Computed values

HSE06 predicts that the complex formed by interstitial fluorine and phosphorus replacing nitrogen in GaN (charge 0, spin 1/2, about Cs symmetry, nucleus: Ga with 4 N at 1.96 to 2.01 Å and 1 F at 2.08 Å, 3.75 Å from the atom with the most spin, mean of 2 alike) (remark: this charge is never the stable one) has a ⁶⁹Ga quadrupolar coupling constant CQ of -5.26 MHz, a ηQ of 0.78, an integrated spin magnetization in the atom's Voronoi volume of -0.001 electrons, a PAW-sphere s spin population of the atom of -0.001 electrons, a Np↑ − Np↓ in the atom's PAW sphere of -0.001 electrons and a Nd↑ − Nd↓ in the atom's PAW sphere of 0.001 electrons.